Simulation summary

Q: What does r2SCAN give for a random mixed crystal of Sr0.108Ca0.892O (Fm-3m, no. 225)?
A: The heat of formation is -3.18 eV per atom.

Q: What does r2SCAN give for Cu5Sc5O13 (P1, no. 1)?
A: The heat of formation is -2.37 eV per atom.

Task: estimate the r2SCAN result for a random mixed crystal of Y0.375Gd0.625NbO4 (C2/c, no. 15).
Answer: heat of formation -3.43 eV per atom

Q: What does r2SCAN give for Pr2AuP2O (C2/m, no. 12)?
A: The heat of formation is -1.84 eV per atom.

Q: What does r2SCAN give for InVO4-I?
A: The heat of formation is -2.26 eV per atom.

Task: estimate the r²SCAN+rVV10 result for ordered Hg0.5Cd0.5Te (P3m1, no. 156).
Answer: heat of formation -0.33 eV per atom

Task: estimate the r²SCAN+U result for a random alloy of Lu0.25Y0.75NiO3 (Pnma).
Answer: heat of formation -2.50 eV per atom

Task: estimate the r2SCAN result for a random mixed crystal of Bi1.5Gd0.5Sn2O7 (Fd-3m, no. 227) (remark: The cell didn't keep the structure that is given, since the atoms of one kind of site moved 0.29 Å together, so its values are those of a distorted form).
Answer: heat of formation -1.92 eV per atom

Q: What does r2SCAN give for a random mixed crystal of Si0.025Hf0.975O2 (P2_1/c, no. 14)?
A: The heat of formation is -3.76 eV per atom.

Q: What does r2SCAN give for a random mixed crystal of Au0.746Cu0.254 (Fm-3m, no. 225)?
A: The heat of formation is -0.01 eV per atom.

Task: estimate the r2SCAN result for a random alloy of TiPt2.25Ir0.75 (Pm-3m).
Answer: heat of formation -0.89 eV per atom

Q: What does r²SCAN+rVV10 give for a random mixed crystal of Y0.767Ge0.233Te (Imm2, no. 44) (remark: The cell didn't keep the structure that is given, since its atoms moved up to 2.2 Å from their sites and it was strained by 7%, so its values are those of a distorted form)?
A: The heat of formation is -1.31 eV per atom.

Task: estimate the r²SCAN+rVV10 result for a random mixed crystal of Sr0.312Ba2.688GeO (Pnma, no. 62).
Answer: heat of formation -1.56 eV per atom

Q: What does r2SCAN give for a random mixed crystal of FeTi0.5Si0.5 (Pm-3m, no. 221)?
A: The heat of formation is -0.37 eV per atom.

Task: estimate the r2SCAN result for LaAlO3 (I4/mcm, no. 140).
Answer: heat of formation -3.62 eV per atom
When La2Al2O6 (R-3c) is measured, the formation enthalpy is -3588 kJ/mol (298 K).

Q: What does r2SCAN give for HfAl4C4 (P-3m1, no. 164)?
A: The heat of formation is -0.41 eV per atom.

Task: estimate the r2SCAN result for LaNiC2 (Amm2, no. 38).
Answer: heat of formation -0.34 eV per atom

Q: What does r²SCAN+rVV10 give for a random mixed crystal of Hf0.25W0.75Se2 (P6_3/mmc, no. 194)?
A: The heat of formation is -0.73 eV per atom.

Task: estimate the r2SCAN result for a random mixed crystal of Au0.5Nb0.5 (Im-3m, no. 229) (remark: The cell didn't keep the structure that is given, since its atoms lie 0.33 Å (rms) from their sites and it was strained by 9%, so its values are those of a distorted form).
Answer: heat of formation -0.04 eV per atom

Q: What does r²SCAN+rVV10 give for 12R-PbI2 (R-3m, no. 166)?
A: The heat of formation is -0.73 eV per atom.
Measurements on PbI2 (P-3m1) find a formation enthalpy of -175.48 kJ/mol, or -0.60624 eV/atom (298 K).

Task: estimate the r2SCAN result for a random mixed crystal of Fe0.062Ga0.938As (F-43m, no. 216).
Answer: heat of formation -0.41 eV per atom

Q: What does r2SCAN give for PbTaS2 (P6_3/mmc, no. 194)?
A: The heat of formation is -1.01 eV per atom.

Q: What does r2SCAN give for alpha-Ge3N4?
A: The heat of formation is -0.16 eV per atom.
As measured, Ge3N4 (phase not stated) has a formation enthalpy of -65.3 kJ/mol, or -0.0967 eV/atom (298 K).

Task: estimate the r²SCAN+rVV10 result for a random alloy of Cu2GeTe1.467S1.533 (Imm2).
Answer: heat of formation -0.21 eV per atom

Task: estimate the r2SCAN result for Cs2BeF4 (P2_1/c, no. 14).
Answer: heat of formation -3.29 eV per atom

Task: estimate the r²SCAN+rVV10 result for a random mixed crystal of Sb3.571Bi0.429GeTe7 (P-3m1, no. 164).
Answer: heat of formation -0.13 eV per atom

Q: What does r²SCAN+rVV10 give for PtTeBr2 (P-1)?
A: The heat of formation is -0.40 eV per atom.

Q: What does r2SCAN give for Cu2InAlS4 (I-42m, no. 121)?
A: The heat of formation is -0.80 eV per atom.

Task: estimate the r2SCAN result for a random mixed crystal of CuAlSe1.786S0.214 (I-42d, no. 122).
Answer: heat of formation -0.77 eV per atom

Task: estimate the r²SCAN+rVV10 result for Sn2TeBr2 (R-3m, no. 166).
Answer: heat of formation -0.56 eV per atom

Task: estimate the r2SCAN result for BiSc6S4 (Cmcm).
Answer: heat of formation -1.71 eV per atom

Task: estimate the r2SCAN result for Pd3Te4 (C2/m, no. 12).
Answer: heat of formation -0.34 eV per atom